Simulation summary

Calculations on the removal of one surface atom as SiF(g) on Si0.5Ge0.5(100), with OH on each dimer's Si and H on its Ge, on alternate sides of the row, after replacing 3.3 OH per nm² by F (surface unit cell of 1.23 nm²) with HSE06//r²SCAN+rVV10 (remark: not checked against measurements; an upper bound; one random arrangement of the alloy) yield a removal energy of the most easily removed site found, with surface species providing any ligands of 5.52 eV. Calculations on the removal of one surface atom as AuBr(g) on clean Au(100) surface after uptake of 0.7 Br atoms/nm² (surface unit cell of 1.34 nm²) with RPBE//r²SCAN+rVV10 (remark: not checked against measurements; an upper bound) yield a removal energy of the most easily removed site found, with surface species providing any ligands of 2.20 eV. With RPBE//r²SCAN+rVV10, we obtain for the removal of one surface atom as InCl3(g) on initially bare a-InGaZnO4 after replacement of 6.0 O/nm² with Cl (2 Cl per O replaced) (surface unit cell of 1.16 nm²) (remark: not checked against measurements; a rebuilt layer, which a real surface needn't reach; an upper bound; one patch of a glass that a learned potential made) a removal energy of the most easily removed site found, with surface species providing any ligands of -0.03 eV. With r²SCAN+rVV10, we obtain for the removal of one surface atom as Ag(g) on initially bare Ag(100), after adsorbing 18.1 Cl per nm² (1.33 nm² cell) (remark: not checked against measurements; a rebuilt layer, which a real surface needn't reach; an upper bound) a removal energy of the most easily removed site found, with surface species providing any ligands of 4.20 eV. With r²SCAN+rVV10, we obtain for the removal of one surface atom as AlH3(g) on clean Al(110) surface after uptake of 8.9 H atoms/nm² (surface unit cell of 0.90 nm²) (remark: not checked against measurements; a rebuilt layer, which a real surface needn't reach; an upper bound) a removal energy of the most easily removed site found, with surface species providing any ligands of 1.67 eV. Calculations on the removal of one surface atom as H2O(g) on fluorinated α-Al2O3 (0001) surface with 15.3 bridging F/nm², after uptake of 2.9 HF/nm² (surface unit cell of 1.37 nm²) with r²SCAN+rVV10 (remark: not checked against measurements; a rebuilt layer, which a real surface needn't reach; an upper bound) yield a removal energy of the most easily removed site found, with surface species providing any ligands of 1.55 eV. With rev-vdW-DF2//r²SCAN+rVV10, we obtain for the removal of one surface atom as H2O(g) on initially bare monoclinic HfO2(-111), after adsorbing 1.5 HF per nm² (1.31 nm² cell) (remark: not checked against measurements; an upper bound) a removal energy of the most easily removed site found, with surface species providing any ligands of 2.18 eV. With HSE06//r²SCAN+rVV10, we obtain for the removal of one surface atom as SiF4(g) on fluorine-modified α-quartz SiO2(0001), obtained from the bare siloxane-terminated surface by replacing 7.0 O/nm² with 2 F apiece (surface unit cell of 1.44 nm²) (remark: not checked against measurements; a rebuilt layer, which a real surface needn't reach; an upper bound) a removal energy of the most easily removed site found, with surface species providing any ligands of 1.17 eV. With rev-vdW-DF2//r²SCAN+rVV10, we obtain for the removal of one surface atom as SiHCl2(g) on Si(110), with one H on each top Si atom, after adsorbing 3.2 HCl per nm² (1.25 nm² cell) (remark: not checked against measurements; a rebuilt layer, which a real surface needn't reach; an upper bound) a removal energy of the most easily removed site found, with surface species providing any ligands of 2.83 eV. With rev-vdW-DF2//r²SCAN+rVV10, we obtain for the removal of one surface atom as ZrCl4(g) on hydroxylated monoclinic ZrO2(-111), with 4.5 bridging OH per nm², after adsorbing 4.5 HCl per nm² (1.33 nm² cell) (remark: not checked against measurements; a rebuilt layer, which a real surface needn't reach; an upper bound) a removal energy of the most easily removed site found, with surface species providing any ligands of 6.90 eV. Calculations on the removal of one surface atom as RuCl(g) on (0001) surface of ruthenium with a quarter monolayer of oxygen in a (2×2) array of hcp hollows, following uptake of 11.9 chlorine atoms per square nanometer (surface unit cell of 1.01 nm²) with RPBE//r²SCAN+rVV10 (remark: not checked against measurements; a rebuilt layer, which a real surface needn't reach; an upper bound) yield a removal energy of the most easily removed site found, with surface species providing any ligands of 4.21 eV. Calculations on the removal of one surface atom as InF3(g) on hydroxylated bixbyite In2O3 (111) surface, bridging OH density 3.4 nm⁻², following replacement of 3.4 OH nm⁻² by F (surface unit cell of 1.78 nm²) with RPBE//r²SCAN+rVV10 (remark: not checked against measurements; an upper bound) yield a removal energy of the most easily removed site found, with surface species providing any ligands of 5.03 eV. With rev-vdW-DF2//r²SCAN+rVV10, we obtain for the removal of one surface atom as CuI2(g) on clean Cu(100) surface after uptake of 11.8 I atoms/nm² (surface unit cell of 1.01 nm²) (remark: not checked against measurements; a rebuilt layer, which a real surface needn't reach; an upper bound) a removal energy of the most easily removed site found, with surface species providing any ligands of 1.72 eV. Calculations on the removal of one surface atom as NiCl2(g) on (010) face of orthorhombic NiSi (Pnma, b shortest), initially bare, with chlorine adsorbed at an areal density of 7.1 atoms nm⁻² (surface unit cell of 1.13 nm²) with rev-vdW-DF2//r²SCAN+rVV10 (remark: not checked against measurements; a rebuilt layer, which a real surface needn't reach; an upper bound; the starting surface has a lower form) yield a removal energy of the most easily removed site found, with surface species providing any ligands of 4.43 eV. With RPBE//r²SCAN+rVV10, we obtain for the removal of one surface atom as RuBr4(g) on Br-covered RuAl(110) at a coverage of 16.0 Br atoms/nm², starting from the clean surface (surface unit cell of 1.00 nm²) (remark: not checked against measurements; a rebuilt layer, which a real surface needn't reach; an upper bound; r2SCAN+rVV10's magnetism here may be an artefact) a removal energy of the most easily removed site found, with surface species providing any ligands of 0.65 eV. Calculations on the removal of one surface atom as H2O(g) on initially adsorbate-free β-Ga2O3(010) surface in a rearranged configuration, at an adsorbed HF loading of 10.2/nm² (surface unit cell of 1.37 nm²) with RPBE//r²SCAN+rVV10 (remark: not checked against measurements; a rebuilt layer, which a real surface needn't reach; an upper bound) yield a removal energy of the most easily removed site found, with surface species providing any ligands of 0.66 eV. Calculations on the removal of one surface atom as MgCl2(g) on hydroxyl-covered MgO(111) with a starting bridging OH coverage of 13.1 nm⁻², after ligand exchange of 13.1 OH per nm² for Cl (surface unit cell of 0.92 nm²) with HSE06//r²SCAN+rVV10 (remark: not checked against measurements; a rebuilt layer, which a real surface needn't reach; an upper bound) yield a removal energy of the most easily removed site found, with surface species providing any ligands of 2.51 eV. Calculations on the removal of one surface atom as NH3(g) on H-covered TiN(100) at a coverage of 8.4 H atoms/nm², starting from the clean surface (surface unit cell of 0.71 nm²) with rev-vdW-DF2//r²SCAN+rVV10 (remark: not checked against measurements; a rebuilt layer, which a real surface needn't reach; an upper bound) yield a removal energy of the most easily removed site found, with surface species providing any ligands of 1.38 eV. With r²SCAN+rVV10, we obtain for the removal of one surface atom as ZnF2(g) on HF-modified wurtzite ZnO(10-10) (8.9 molecules/nm² adsorbed on the clean surface) (surface unit cell of 1.34 nm²) (remark: not checked against measurements; a rebuilt layer, which a real surface needn't reach; an upper bound) a removal energy of the most easily removed site found, with surface species providing any ligands of 3.21 eV. Calculations on the removal of one surface atom as AlF3(g) on initially bare AlN(10-10), after adsorbing 9.7 HF per nm² (0.93 nm² cell) with HSE06//r²SCAN+rVV10 (remark: not checked against measurements; a rebuilt layer, which a real surface needn't reach; an upper bound) yield a removal energy of the most easily removed site found, with surface species providing any ligands of 2.23 eV.